Simulation summary

thermal ALD of Ru on Ru(101̄1) using Ru(Me-amd)2(CO)₂ and O₃, doses: 10 Pa for 2 s then 100 Pa for 10 s, with 5 s purges, Me-amd: N,N'-dimethylacetamidinate; a mean-field microkinetic model on optB88-vdW//rev-vdW-DF2 (worse than guessing on published processes) (remark: this model missed its lab check; the precursor already loosens a ligand as it lands; the model has no sink for the precursor's carbon, so any that stays limits growth; no sign that the precursor is stable; saturation is unsure, as dense layers rebuild the surface); ALD window upper limit (scan range 50–400 °C) 400 °C
thermal Ni(iPr-dad)2/O₃ ALD process for Ni on Ni(111), doses: 10 Pa for 2 s then 100 Pa for 10 s, with 5 s purges, iPr-dad: 1,4-diisopropyl-1,4-diazabutadiene; a mean-field microkinetic model on r2SCAN+rVV10//rev-vdW-DF2 (worse than guessing on published processes) (remark: this model missed its lab check; the growth of metal is probably false, as such processes give oxides; the model has no sink for the precursor's carbon, so any that stays limits growth; no sign that the precursor is stable; saturation is unsure, as dense layers rebuild the surface); ALD window upper limit (scan range 50–400 °C) 400 °C
thermal ALD of Cu on Cu(111) from Cu(hfac)(cod), then O2, then H2, doses: 10 Pa for 2 s then 100 Pa for 10 s then 100 Pa for 10 s, with 5 s purges, cod: 1,5-cyclooctadiene, hfac: hexafluoroacetylacetonate; a mean-field microkinetic model on r2SCAN+rVV10//rev-vdW-DF2 (worse than guessing on published processes) (remark: this model missed its lab check; the precursor already loosens a ligand as it lands; the model has no sink for the precursor's carbon, so any that stays limits growth; no sign that the precursor is stable; saturation is unsure, as dense layers rebuild the surface; the window has gaps); ALD window upper limit (scan range 50–400 °C) 400 °C
thermal ALD of Pt on Pt(111) from Pt(CH3)3Cp, then O2, then H2, doses: 10 Pa for 2 s then 100 Pa for 10 s then 100 Pa for 10 s, with 5 s purges; a mean-field microkinetic model on optB88-vdW//rev-vdW-DF2 (worse than guessing on published processes) (remark: this model missed its lab check; the precursor already loosens a ligand as it lands; the model has no sink for the precursor's carbon, so any that stays limits growth; no sign that the precursor is stable); ALD window upper limit (scan range 50–400 °C) 400 °C
thermal ALD of Ir on Ir(211) using Ir(EtCp)(COD) and N₂H₄, doses: 10 Pa for 2 s then 100 Pa for 10 s, with 5 s purges, cod: 1,5-cyclooctadiene; a mean-field microkinetic model on optB88-vdW//rev-vdW-DF2 (worse than guessing on published processes) (remark: this model missed its lab check; every site acts as a step edge in the model; the precursor already loosens a ligand as it lands; the model has no sink for the precursor's carbon, so any that stays limits growth; no sign that the precursor is stable); ALD window upper limit (scan range 50–400 °C) 400 °C